Calculated properties

When Au8Zn2Al in C2/m (biaxially strained by -1% in the (100) plane) is calculated with HSE, the calculated band gap is 0.0 eV. When Sr3MoO6 in P21/c (at 4 GPa) is calculated with N12, the calculated band gap is 2.3 eV.